DFT results

crystal	space group	system	theory	remark	substitution energy [eV]
monoclinic Hf3Zr2C2N3	Cm, monoclinic	Cl substituting for C (ClC) (next to 3 Hf and 3 Zr), sublattice concentration 1/6	GGA-PBEsol	-	1.46
monoclinic Mg2Cd3Se2Te3	Cm, monoclinic	Sb substituting for Te (SbTe) (site 2 of 3), sublattice concentration 1/9	r²SCAN	doubtful	1.92
trigonal Au4Ag5InSn2	P3m1, trigonal	Ga substituting for Sn (GaSn) (site 1 of 2), sublattice concentration 1/8	PET-OMAD-S (machine-learned potential)	-	-0.42
Pt4NiCu11	Fmmm	Mg substituting for Cu (site 5 of 5), 1 in 22	SevenNet-0 (machine-learned potential)	-	-1.00
ZrNbGa	I4/mmm	Cd substituting for Ga, 1 in 10	BEEF-vdW	doubtful: it includes the strain energy of another functional's geometry	1.97
CuCo2Te4	I41/amd	P substituting for Te, 1 in 16	HSE	-	0.95
LaRh3	C2/m	Ir substituting for Rh (site 3 of 3), 1 in 27	r2SCAN+D3(BJ)-ATM	-	-0.14
tetragonal Pt2Si	I4/mmm, tetragonal	Ag substituting for Pt (AgPt), sublattice concentration 1/16	MS-PBEl	doubtful: it includes the strain energy of another functional's geometry	1.78
monoclinic Ge7SSe3Te3	Cm, monoclinic	Bi substituting for Ge (BiGe) (site 2 of 7), sublattice concentration 1/28	GGA-PBEsol	-	0.64
cubic Ba2IrZnO6	Fm-3m, cubic	F substituting for O (FO), sublattice concentration 1/18	GGA-PBEsol	not the ground state	-1.55
tetragonal HgS	P4_2/mnm, tetragonal	Au substituting for Hg (AuHg), sublattice concentration 1/16	optB86b-vdW	doubtful: it includes the strain energy of another functional's geometry	1.14
rhombohedral Sc4Ru2GaSn	R-3m, rhombohedral	Cd substituting for Ga (CdGa), sublattice concentration 1/4	HSE	-	0.93
MnFe2Ni2	R-3m	Ga substituting for Fe, 1 in 14	SevenNet-l3i5 (machine-learned potential)	-	-0.38
SnB4O7	Pmn21	Ga substituting for B (site 1 of 2), 1 in 16	SevenNet-0 (machine-learned potential)	-	2.37
tetragonal Rh4CuZnGa2	P4/mmm, tetragonal	Pt substituting for Cu (PtCu), sublattice concentration 1/4	PET-OMat-S (machine-learned potential)	-	0.52
L12 NbRu3	-	Li substituting for Ru (LiRu), sublattice concentration 1/24	MS-B86bl	doubtful: it includes the strain energy of another functional's geometry	0.99
Ruddlesden–Popper Sr3Ti2O7	I4/mmm, tetragonal	S substituting for O (SO) (site 1 of 3), sublattice concentration 1/28	r²SCAN	-	4.16
hexagonal Ti2ZnN	P6_3/mmc, hexagonal	Nb substituting for Ti (NbTi), sublattice concentration 1/16	optPBE-vdW	-	0.86
tetragonal ZrVCu2Ge4	P4mm, tetragonal	Ga substituting for Ge (Ga(Ge)) (next to 4 Cu and 4 V), sublattice concentration 1/16	LDA	doubtful: it includes the strain energy of another functional's geometry	-0.10
C15 TiCo2	-	In substituting for Ti (InTi), sublattice concentration 1/8	LDA	doubtful: it includes the strain energy of another functional's geometry	1.04
hexagonal WRh3	P6_3/mmc, hexagonal	Cd substituting for Rh (CdRh), sublattice concentration 1/18	WC	doubtful: it includes the strain energy of another functional's geometry	1.63
double perovskite Cs2AgAuCl6	I4/mmm, tetragonal	I substituting for Cl (ICl) (next to 1 Ag), sublattice concentration 1/24	r2SCAN+D3(BJ)	-	0.79
monoclinic Ta2RuSi2	C2/m, monoclinic	Al substituting for Si (AlSi), sublattice concentration 1/12	r2SCAN+SOC	doubtful: it includes the strain energy of another functional's geometry	0.79
rhombohedral Au7In6Sn2	R3, rhombohedral	Ga substituting for In (GaIn) (11-fold site), sublattice concentration 1/12	HSE	-	-0.12